DFT results

| Crystal | System | Theory | Remark | Result |
|---|---|---|---|---|
| NH2-functionalized α-cristobalite SiO2(101) (4.9 groups/nm²) | Hf atom (in Cl3Hf; bonded to 3 Cl, and to 3 N of the surface) of the adsorbed product of the step N-H* + HfCl4 → N-HfCl3* + HCl, coverage 0.61 per nm² | r2SCAN ΔSCF on r2SCAN+rVV10 geometries | not checked against measurements; one of several forms of this termination; the surface is metastable, as it has a lower form; the product may have lower forms; less sure for a transition metal in a compound | Hf 4f7/2 XPS peak shift in binding energy, referenced to Hf with 4 bonded Cl neighbours in HfCl4 vapour -3.20 eV; initial-state Hf 4f7/2 chemical shift referenced to Hf bonded to 4 Cl atoms in the free HfCl4 molecule -2.31 eV; final-state effect on the Hf 4f7/2 core-electron binding energy shift from Hf bonded to 4 Cl in gaseous HfCl4 -0.89 eV |
| reduced-density amorphous InGaZnO4 (ρ = 4.75 g cm⁻³) | O vacancy holding one H (charge 0; as H on metal; the missing O was bonded to 1 In, 1 Ga and 1 Zn; nearest metals In at 1.8 Å, Zn at 2.0 Å, Ga at 2.3 Å, In at 3.7 Å and Zn at 4.1 Å) | r²SCAN | not checked against measurements; a learned potential made the glass; this form is never the stable one in HSE06 | rms width of the whole ESR spectrum from In, Ga and H hyperfine coupling 451.5 mT; second-moment width √M2 of the full In, Ga and H ESR hyperfine envelope omitting the nucleus with the largest share of M2 23.8 mT; spin delocalization (participation ratio, fraction of the ~170-atom cell) 0.043 |
| Al/Co-terminated CoAl(110) with adsorbed CH3C(O)CHC(CH2)O | - | rev-vdW-DF2 | - | net Bader charge of the adsorbate -1.90 e; work-function difference between the surface with and without the adsorbate, one adsorbate per 0.91 nm² -0.46 eV; highest-frequency harmonic mode of the adsorbate 3098 cm⁻¹ |
| unsupported ultrathin film of alpha-phase Ga2O3 (corundum, R-3c) consisting of 4 cation layers parallel to (0001) | indexed on a 5.0 × 5.0 × 13.4 Å cell, bare | one-shot HSE06 on r2SCAN+rVV10 orbitals and geometries | this method missed its lab check; the k-mesh can miss a band edge | bulk-referenced ionization potential (average of the two surfaces) 7.89 eV |
| layered hexagonal (held flat) GaN with Y on 8.33% of the cation sites | clamped to the wurtzite phase's (0001) plane at +2% biaxial strain, one quasi-random Ga44Y4N48 cell | HSE06 on r2SCAN+rVV10 geometries | not checked against measurements | VBM relative to the wurtzite film's VBM (anion-aligned) 0.40 eV; conduction band offset (this phase's CBM minus the wurtzite film's, aligned on the anions) 0.26 eV |
| the Σ73 (1 1 12)[1-10] symmetric tilt grain boundary in bcc Ta | - | r²SCAN | this method missed its lab check | excess energy of the grain boundary per unit area 0.966 J m-2; areal excess volume 0.05 Å |
| amorphous multicomponent oxide with In, Ga and Zn cations in a mole ratio of 5:1:3 | In atom (bonded to 5 O at 2.00 to 2.25 Å), defect-free, quenched sample 2 | HSE06 on r2SCAN geometries | such values missed their lab check, which had only other elements; a learned potential made the glass | C_Q (e²qQ/h) of ¹¹⁵In -188 MHz |
| wurtzite AlN(0001) film sandwiched between O-terminated IrO2(101) electrodes under short-circuit conditions | 8 cation planes thick, rutile IrO2 strained to fit the film, single domain, polarized from bottom to top, with one N moved from the film's outermost layer into the electrode at the bottom interface, one per 50 Å², neutral cell | r2SCAN+rVV10 | not checked against measurements; an electrode reconstructed; the vacancy moved or changed its form; the defect is spread over several sites | nearest O-to-vacancy distance (relaxed) 0.12 Å; nearest N-to-vacancy distance (relaxed) 2.57 Å; nearest Ir-to-vacancy distance (relaxed) 1.92 Å; nearest Al-to-vacancy distance (relaxed) 2.00 Å; distance from the moved N to the nearest O (after relaxation) 2.45 Å; distance from the moved N to the nearest Ir (after relaxation) 1.88 Å |
| the gas-phase dissociative ionization e⁻ + CoH(CO)3 → Co(CO)3⁺ + H + 2 e⁻ | - | CCSD(T)//ωB97X-D3(BJ) | not checked against measurements; some of this molecule's thresholds have a large triples correction | thermochemical onset at 0 K 9.97 eV |
| electron-induced dipolar dissociation of gaseous PtBr(CO)2 into Br⁻ and Pt(CO)2⁺ | - | B2GP-PLYP-D3(BJ)//ωB97X-D3(BJ) | not checked against measurements | thermochemical onset at 0 K 7.45 eV |
| Si(100)-(2×1):H with one H per dimer atom | etch step (*Si)2(*SiH)Si(CH3) + HF(g) → (*Si)2SiF(CH3) + *SiH2 (HF breaking the Si-Si dimer bond), 1.18 nm² cell | transition-state theory on RPBE//r2SCAN+rVV10 | r2SCAN+rVV10 missed its lab check on barriers | common logarithm of the rate in s⁻¹ per empty site for crossing the barrier from the gas at 1 Torr and 25 °C -24.7; common logarithm of the rate in s⁻¹ per empty site for crossing the barrier from the gas at 1 Torr and 250 °C -12.8; common logarithm of the rate in s⁻¹ per empty site for crossing the barrier from the gas at 1 Torr and 600 °C -6.4 |
| amorphous Al2O3 surface with an OH density of 7.2 nm⁻² | reaction phenol → OPh* + H* (by O-H scission), 1.11 nm² cell | r2SCAN+rVV10 | one patch of a glass that a learned potential made; the slab has a lower form | transition-state Bader charge of the reacting Al atom 2.60 e; transition-state Bader charge of the reacting H atom 0.62 e |
| wurtzite-structure GaN with 33.3% of its cation sites occupied by La | (0001) film at +1% biaxial strain, one quasi-random Ga32La16N48 cell, uniform polarization reversal through the layered hexagonal structure | GGA-PBEsol | not checked against measurements | energy barrier for polarization reversal 284.3 meV per formula unit; relative energy of the reversed state (initial state = 0, dopants not redistributed) 4.5 meV per formula unit; ½ΔP on switching, c-axis component 105.6 μC/cm2 |
| amorphous multicomponent oxide with In, Ga and Zn cations in a mole ratio of 5:1:6 | O atom (of a hydroxyl; neighbours Zn at 2.05 Å (which has 4 O), In at 2.37 Å (5 O), In at 2.41 Å (6 O); H at 0.970 Å; 0.97 Å from the defect) at interstitial H (charge -1; as a hydroxyl; nearest metals Zn at 2.4 Å, Zn at 2.5 Å, In at 2.6 Å, In at 2.6 Å and In at 3.1 Å) | r2SCAN ΔSCF | a learned potential made the glass; it may ionize in a larger cell; metals trap two of the electrons, and in HSE06 such forms are almost never as stable as charge +1; includes a lasting rearrangement of the glass; without the cell's charged background, about 0.2 eV higher per unit of positive charge | O 1s XPS binding energy shift vs. the mean over O atoms in the defect-free film 1.15 eV |
| Li/Y co-substituted wurtzite ZnO with cation-site fractions of 16.7% Li and 16.7% Y | stress-free, one quasi-random Zn32Li8Y8O48 cell | r2SCAN+rVV10 | not checked against measurements | a-axis lattice parameter 3.331 Å; cell length c 5.066 Å |
| surface reaction chain-C6(ads) → CCCCC(ads) + C(ads) on Mo(110) | chain-C6: a chain of bare carbon atoms | rev-vdW-DF2 | not checked against measurements | reaction energy relative to isolated adsorbed species, without coadsorbate interactions -0.04 eV |
| gas-phase dissociation AlHEt2 → AlHEt + C2H5 | - | CCSD(T)//ωB97X-D3(BJ) | not checked against measurements | dissociation energy at 0 K 3.27 eV |
| dissociation of gaseous Pt(PF3)4⁻ into Pt(PF3)3 and PF3⁻ | - | ωB97M-V//ωB97X-D3(BJ) | not checked against measurements | ΔE_diss(0 K) 2.22 eV |
| reaction Nb(Cp)* → Nb* + (Cp)* on Si-terminated NbSi2(10-12) | - | harmonic transition-state theory on r2SCAN+rVV10//rev-vdW-DF2 | the same calculation in rev-vdW-DF2 missed its lab check on barriers; the surface itself rearranges; a much lower path may exist; DFT didn't follow the whole path | base-10 logarithm of the per-site reverse rate constant in s⁻¹ at 300 °C and unit coverages 1.1 |
| surface reaction OSiO_ads → SiO_ads + O_ads on single-crystal Rh(111) | - | rev-vdW-DF2 | not checked against measurements | reaction energy relative to isolated adsorbed species, without coadsorbate interactions -0.07 eV |
| amorphous In-Ga-Zn oxide (In:Ga:Zn = 2:2:1) | In atom (bonded to 5 O at 2.00 to 2.22 Å), defect-free, quenched sample 1 | r²SCAN | such values missed their lab check, which had only other elements; a learned potential made the glass | C_Q (e²qQ/h) of ¹¹⁵In 227 MHz; electric field gradient asymmetry parameter 0.81 |
| the gas-phase reaction Mo(NMe2)6 → MoH(NMe2)5 + MeN=CH2 | - | transition-state theory on PBE0-D3(BJ)//ωB97M-V | not checked against measurements | base-10 logarithm of the high-pressure limiting rate constant (in s⁻¹) at 200 °C -13.3; base-10 logarithm of the high-pressure limiting rate constant (in s⁻¹) at 300 °C -8.6; base-10 logarithm of the high-pressure limiting rate constant (in s⁻¹) at 400 °C -5.4 |
| 2H-tungsten disulfide | Al at an interstitial site | r2SCAN+rVV10 with HSE06 band edges | a lower state may be missing | zero-phonon line energy E_ZPL for capture of an electron by the defect with charge +2 1.17 eV; lattice relaxation energy for electron capture by the +2 charge state 0.02 eV; emission FWHM at 300 K for electron capture in charge state +2 0.08 eV |
| gas-phase reaction VCl3(NH2) → VCl3 + NH2 | - | a collision-limit estimate on ωB97M(2)//PBE0-D3(BJ) | not checked against measurements | log10 of the upper-bound first-order rate constant (s⁻¹) in the high-pressure limit at 200 °C -15.8; log10 of the upper-bound first-order rate constant (s⁻¹) in the high-pressure limit at 300 °C -10.0; log10 of the upper-bound first-order rate constant (s⁻¹) in the high-pressure limit at 400 °C -5.9 |